Computed values

C32H26CrN6S8 (P-1); r2SCAN+rVV10; net moment 0.03 μB/atom
La₅Al₉ (R-3m); r2SCAN; net moment 0.05 μB/atom
Ta3Cr (P4/mmm); r2SCAN; net moment 0.00 μB/atom
VPd14Pt (P4/mmm); r2SCAN; net moment 0.12 μB/atom
Ta₂NiRu₅B₂ (P4/mbm); r2SCAN; net moment 0.00 μB/atom
NaCeMnS₃ (Pnma); r2SCAN; net moment 0.00 μB/atom
MoFe3Pt12 (P4/mmm); r2SCAN; net moment 0.05 μB/atom
La₂Co₂SnSi (P4mm); r2SCAN; net moment 0.48 μB/atom
Li₅V(PO₄)₂F₂ (P2₁/c); r2SCAN+U; net moment 0.00 μB/atom
PbCu3TeO7 (Pnma); r2SCAN+U; net moment 0.00 μB/atom
PbCrPaO₆ (P312); r2SCAN; net moment 0.00 μB/atom
Y₂ScGa (P4/mmm); r2SCAN; net moment 0.00 μB/atom
Fe₆GaGe (P-6m2); r2SCAN; net moment 1.89 μB/atom
La₂Co₃Ru (Cm); r2SCAN; net moment 0.00 μB/atom
Ba₃Pt₂O₉ (R-3c); r2SCAN; net moment 0.29 μB/atom
TiAu₄Zn₅ (P4/mmm); r2SCAN; net moment 0.10 μB/atom